Crystal	Symmetry	Case	Theory	Result
Mn3Ru3In2C2	P4mm	-	DFT-PBE	magnetic moment 0.76 μ_B/atom
W3MoO12	Amm2	ε_[010] = -1.2%, uniaxial	DFT-r2SCAN	average volume per atom 14.0 Å3/atom
HfPtS2Se2	Imm2	-	MACE-MPA-0 (machine-learned potential)	formation enthalpy -0.80 eV atom⁻¹
Li4Na2HgPb	P4/mmm	-	DFT-PBEsol	DOS within ~0.2 eV of EF 0.424 states/eV per atom